NiSi2 [Fm-3m], free-standing 1.34 nm diameter [110] nanowire, 41 atoms per repeat, as Ni14Si27, 300 K, current along the wire
functional: r²SCAN
remark: not checked against measurements
ballistic conductance (Fermi level shifted by -0.2 eV): 7.74 G₀
ballistic conductance (Fermi level shifted by -0.1 eV): 7.11 G₀
ballistic conductance (Fermi level shifted by +0.1 eV): 9.56 G₀
ballistic conductance (Fermi level shifted by +0.2 eV): 9.96 G₀

hydroxylated α-cristobalite SiO2(101) (single silanols, 4.9 OH/nm²), band of the antisymmetric C-H stretch of CH3 bonded to N (the higher in wavenumber of 2 such; 3 modes per cell) at the reacting site after the step O-H* + HfCp(NMe2)3 → O-Hf(C5H5)(NMe2)2* + HNMe2, 1.6 nm² per periodic cell
functional: GGA-PBEsol
remark: the product may have lower forms
mean length of the stretching bonds: 1.103 Å

amorphous GaZnO_x (Ga/Zn = 1/5), Zn atom (bonded to 4 O; 3.52 Å from the defect) at an O vacancy holding one H (charge +1; as H on metal; the missing O was bonded to 4 Zn; nearest metals Zn at 1.8 Å, Zn at 1.9 Å, Zn at 1.9 Å, Zn at 2.7 Å and Ga at 3.8 Å)
functional: LAK on r2SCAN geometries
remark: such values missed their lab check; a learned potential made the glass
quadrupole coupling C_Q of ⁶⁷Zn: 31.8 MHz

interstitial hydrogen in amorphous indium zinc oxide (In:Zn = 1:1), q = +1, H attached to an O that binds In at 2.26 Å, 2.27 Å and 2.37 Å, with the second-nearest O 2.05 Å from H
functional: r²SCAN
remark: a learned potential made the glass; this method's wavenumbers just missed their lab check
harmonic O-H stretch wavenumber: 3500 cm-1
O-H bond length: 0.978 Å
Bader charge of H: 0.58 e

wurtzite GaN with Sc on 25% of the cation sites, stress-free, one quasi-random Ga36Sc12N48 cell
functional: r2SCAN+rVV10
mean Born effective charge of Ga (perpendicular to c): 2.69 e
mean Born effective charge of Ga (along c): 2.79 e
mean Born effective charge of Sc (perpendicular to c): 3.02 e
mean Born effective charge of Sc (along c): 3.30 e
mean Born effective charge of N (perpendicular to c): -2.77 e
mean Born effective charge of N (along c): -2.92 e

anatase TiO2 [I41/amd, #141], Cu interstitial defect (Cu_i)
functional: DD-RSH-CAM
remark: a lower state may be missing; this method missed its lab check on levels
zero phonon line (electron capture at charge +3): 3.73 eV
relaxation energy (electron capture at charge +3): 1.37 eV
mean phonon energy (electron capture at charge +3): 83 meV
lower bound on the Huang Rhys factor (electron capture at charge +3): 16.5
classical barrier to nonradiative capture (electron capture at charge +3): 1.02 eV
emission peak if radiative (electron capture at charge +3): 2.36 eV

gas-phase ion-pair formation e⁻ + TiCp2Me2 → TiCpMe2⁺ + Cp⁻ + e⁻
functional: B2GP-PLYP-D3(BJ)//ωB97X-D3(BJ)
remark: not checked against measurements
thermochemical threshold energy at 0 K: 8.28 eV

H-covered Si(001)-2×1 with rebonded SB steps, reaction GeH4(g) + H* → GeH3* + H2(g) (exchange with a surface group; the molecule's Ge atom gives one of its own H atoms to the leaving group, and takes the surface's) at a surface Si atom that is rebonded to a step, 4.73 nm² cell
functional: transition-state theory on HSE06-D3(BJ)//r2SCAN+rVV10
remark: not checked against measurements
log10 of the rate of crossing the barrier in s⁻¹ (from the gas at 1 Torr, per free site, 400 °C): -8.4
log10 of the rate of crossing the barrier in s⁻¹ (from the gas at 1 Torr, per free site, 600 °C): -5.3
log10 of the rate of crossing the barrier in s⁻¹ (from the gas at 1 Torr, per free site, 800 °C): -3.2
log10 of the rate of crossing the barrier in s⁻¹ (from the gas at 1 Torr, per free site, 1000 °C): -1.8
log10 of the rate constant of crossing the barrier in s⁻¹ (from the adsorbed state, 400 °C): -1.6
log10 of the rate constant of crossing the barrier in s⁻¹ (from the adsorbed state, 600 °C): 1.9

the gas-phase reaction MoO2F → MoO2 + F
functional: a collision-limit estimate on ωB97M-V//PBE0-D3(BJ) with Lindemann falloff
remark: not checked against measurements
log10 of an upper bound on the rate constant in s⁻¹ (300 °C, in 100 Pa of N2): -37.8

ion-pair production in the gas phase (e + Rh(PF3)3 → Rh(PF3)2⁺ + PF3⁻ + e)
functional: PBE0-D3(BJ)//ωB97X-D3(BJ)
remark: not checked against measurements
thermochemical threshold energy at 0 K: 9.13 eV

Ti(CH3C(CH3)O) adsorbed on N/Ti-terminated TiN(100)
functional: optB88-vdW//rev-vdW-DF2
remark: the same calculation in rev-vdW-DF2 missed its lab check
formation energy (against Ti(s), CH4(g), H2O(g) and H2(g)): 2.24 eV

clean copper (111) surface, reaction Ru(EtCp)2 → Ru(EtCp)* + EtCp* (Ru(EtCp)2 = bis(ethylcyclopentadienyl)ruthenium) at a full inhibitor layer of pyridine (bound by pyridine → C5H4N* + ½ H2; 4.7 per nm²), cell footprint 1.48 nm², gas pressure set to 10 Pa
functional: transition-state theory on rev-vdW-DF2//r2SCAN+rVV10
remark: not checked against measurements; a surface atom is drawn up, over an unknown barrier; from a constrained structure, not a true saddle; the final products' energy is unknown; with estimated vibrations
log10 of the net rate per site in s⁻¹, ignoring competing reactions (150 °C): -42.4
log10 of the net rate per site in s⁻¹, ignoring competing reactions (250 °C): -34.4
log10 of the net rate per site in s⁻¹, ignoring competing reactions (350 °C): -28.9